Computed values

formula	symmetry	theory	remark	net magnetization [μ_B/atom]
Ti2W13Mn	R-3m	DFT (r2SCAN)	-	0.07
Fe14O19(OH)4·2H2O	C2	r2SCAN+U+rVV10	-	0.00
WSeF2	C2/c	r2SCAN+U+rVV10	-	0.00
YCu5S4	P-3m1	r2SCAN+rVV10	-	0.00
Fe8Ti3O16	P-1	r2SCAN+U	-	0.59
Cu2Mn3GaO8	P43212	r2SCAN+rVV10	the magnetic order is undecided	0.00
MgV2Se4	C2/c	r2SCAN+rVV10	-	0.57
ScRuN	P42/mmc	DFT (r2SCAN)	-	0.00
Ti2Mo3Al5	R-3m	DFT (r2SCAN)	-	0.30
Cu3WSe5	P-3	r2SCAN+rVV10	-	0.00
AgRuS3	R-3c	r2SCAN+rVV10	-	0.00
BaRuI6	P-1	r2SCAN+rVV10	-	0.00